Simulation summary

HSE06+D3 predicts that AlGaInTe₃ [No. 8] has an E_mix (ref. Ga₂AlTe₃ and In₂AlTe₃, both C2/m) of 7.861 meV/atom.